formula	symmetry	system	method	remark	result
AgPt₄	C2/m	-	PET-OMat-S (machine-learned potential)	-	volume 16 Å³/atom
SrPuO4	R-3m	(11-20) surface, 7.8 Å film	LDA+U	doubtful: it includes the strain energy of another functional's geometry	surface energy 0.9 J m-2
(010)-oriented K₂PdS₂ surface	Cmc2₁	5.7-Å-thick slab	AM05	-	E_vac − E_VBM 2.3 eV
indium sulphide	-	As_S defect (site 3 of 3) in a sheet, 1 in every 12 substituted	r²SCAN	-	computed largest energy gap near the Fermi level 1.056 eV; computed E_LUMO − E_HOMO 1.056 eV
NiCuTe	P4/nmm	(001) surface, 17.3 Å film	r²SCAN	-	average DOS within approximately ±0.2 eV of the Fermi level 0.538 states/eV per atom
Ba₂BiNSr	P2/m	-	PBE0	-	computed largest energy gap near the Fermi level 0.908 eV; computed E_LUMO − E_HOMO 0.908 eV
FeIrTi₂	P4/mmm	-	GGA-PBEsol	-	average DOS within approximately ±0.4 eV of the Fermi level 0.762 states/eV per atom; DOS spin polarization near E_F 32.48 %; maximum atom-resolved spin moment 0.940 Bohr magnetons
(112̄0)-oriented Al₄AsInSb₄ surface	R3m	6.5-Å-thick slab	HISS	-	computed bandgap energy 0.9 eV
(101)-oriented ordered Hf₂Ge₀.₅Si₀.₅ surface	P4/mcc	6.1-Å-thick slab	PET-OMat-S (machine-learned potential)	-	surface energy 2.0 J m-2
ClHSZr	R3m	V_S⁰ defect, 28-atom cell, chemical potentials of the pure elements	r2SCAN+rVV10	doubtful: it includes the strain energy of another functional's geometry	E_form 3.6 eV
Sn2Ge2S3Se5	Pm	sheet, 1 layer	HSE06+D3	-	cleaving energy 0.2 J m-2
Co₇Ge₆Ti₄	Im3̄m	Li_Ti defect, 1 in every 8 substituted	HSE	-	substitutional energy 0.7 eV